First-principles data

Crystal; Space group; Case; Method; Remark; Donor ionisation energy E_C − E_D calculated with DD-RSH-CAM [eV]; DD-RSH-CAM depth of the defect's deepest level from the nearer band edge [eV]
mercury zinc sulfide (Hg2ZnS3); Cmc2_1; native Hg interstitial (Hg_i); a hydrogen-like model (on r²SCAN's band mass); a hydrogen-like estimate; 0.01; 0.02